r²SCAN predicts that Sc₂Zr₃ [R3̄m, #166] has a calculated bandgap of 0.00 eV. r²SCAN predicts that Zr₆PdZn [Pm3̄, #200] has a calculated bandgap of 0.00 eV. HSE gives Sr₃IrO₆ [R3̄, #148] a calculated bandgap of 2.15 eV. HSE predicts that TbAs [Fm3̄m, #225] (remark: 4f levels left out) has a calculated bandgap of 0.00 eV. As measured, HgIn2Te4 (I-4) has a band gap of 0.86 eV (defect chalcopyrite (uncertain), 298 K). HSE predicts that defect chalcopyrite HgIn₂Te₄ [I4̄, #82] has a calculated bandgap of 1.30 eV. HSE predicts that Ag₃SnF₈ [C222, #21] has a calculated bandgap of 0.00 eV. r²SCAN predicts that CaCuF₆ [P1̄, #2] has a calculated bandgap of 0.59 eV. HSE gives ordered Ba₀.₈Ca₀.₂H₂ [R3̄m, #166] a calculated bandgap of 1.66 eV.